Calculated properties

| Crystal | Symmetry | Case | Theory | Remark | Result |
|---|---|---|---|---|---|
| Ba | No. 229 | relaxed using the r2SCAN functional | LAK + Boltzmann transport with a constant mean free path | the same calculation in r2SCAN missed its lab check; the structure isn't fully relaxed | ordinary weak-field Hall coefficient at 295 K (negative if electron-like) 5.74 ×10⁻¹⁰ m³/C |
| breithauptite (NiSb) | No. 194 | relaxed using the r2SCAN functional | r2SCAN with spin–orbit coupling + Boltzmann transport with a constant mean free path | not checked against measurements | transverse orbital magnetoresistance Δρ/ρ (averaged over three axes, with field times mean free path at 100 T nm) 1.2 %; transverse orbital magnetoresistance Δρ/ρ (averaged over three axes, with field times mean free path at 1000 T nm) 35 %; longitudinal orbital magnetoresistance Δρ/ρ (averaged over three axes, with field times mean free path at 100 T nm) 0.37 %; longitudinal orbital magnetoresistance Δρ/ρ (averaged over three axes, with field times mean free path at 1000 T nm) 8.1 % |
| a 3-atom W cluster on bare TaC(100) | - | lowest flat-lying form | r2SCAN+rVV10 | - | shortest W-W distance within the cluster 2.43 Å; shortest distance to a surface C atom 1.97 Å; net Bader charge on the cluster 0.32 e; net Hirshfeld spin moment on the cluster 0.0 μB; adhesion energy against the free cluster frozen in this shape (positive if bound) 11.13 eV |
| α-quartz SiO2(0001) with 9.7 Q2 silanols (OH groups) per nm² | - | etch step (*O)2Si(OH)2 + HF(g) + H2O(g) → (*O)2SiF(OH) + H2O(g) + H2O(g) (HF replacing OH, with H2O as the proton's relay), surface area of 1.44 nm² per cell | r2SCAN+rVV10 | - | length of the new Si-F bond in the product 1.59 Å |
| wurtzite AlN alloyed with Y at 25% of the cation sites | - | zero external stress, random alloy modelled by one Al36Y12N48 SQS, no domain walls | r2SCAN+rVV10 | not checked against measurements | elastic constant C11 286 GPa; elastic constant C12 135 GPa; elastic constant C13 119 GPa; elastic constant C33 263 GPa; elastic constant C44 86 GPa |
| a-HfO2 functionalized with OH at 6.7 groups/nm² | - | Sn atom (bonded to 4 N, and to O of the surface) of intact adsorbed Sn(NMe2)4, areal coverage of 0.84 per square nanometer | r2SCAN+rVV10 | one small patch, and a learned potential made the glass; at best metastable, as a reacted form is lower; a bond of the surface opens | shortest bond length Sn-N 2.03 Å; longest bond length Sn-N 2.20 Å; bond length Sn-O (to the surface) 2.13 Å; height above the adsorbate-free surface's top heavy atom 1.8 Å |
| hydroxylated monoclinic ZrO2(-111) facet bearing 4.5 bridging OH groups per square nanometer | - | reaction O-H* + SiMe2(NMe2)2 → O-SiMe2(NMe2)* + HNMe2 (SiMe2(NMe2)2 = bis(dimethylamino)dimethylsilane), 1.33 nm² periodic slab, gas held at 10 Pa | transition-state theory on ωB97M-V//r2SCAN+rVV10 | r2SCAN+rVV10 missed its lab check on sticking probabilities; includes a rearrangement of the surface | log10 of the net rate per site in s⁻¹, ignoring competing reactions (150 °C) -0.2; log10 of the net rate per site in s⁻¹, ignoring competing reactions (250 °C) 1.0; log10 of the net rate per site in s⁻¹, ignoring competing reactions (350 °C) 0.4; log10 of the net rate per site in s⁻¹, ignoring competing reactions (450 °C) -0.1 |
| the first intermediate in the aqueous cleavage of the Si-O bond of Si(OH)3-OTi(OH)3 (a cluster model of a silicate of Ti) by HF | - | 3 further explicit waters, etchant at 1 mol/L, associative path; at this point: adduct | ωB97M-V/SMD//B3LYP-D4 | - | Si-O Wiberg bond order (bond to the leaving group) 0.54; intrinsic atomic orbital charge on the central Si 1.91 e; intrinsic atomic orbital charge on the leaving O -0.81 e; Si-F Wiberg bond order (new bond) 0.48 |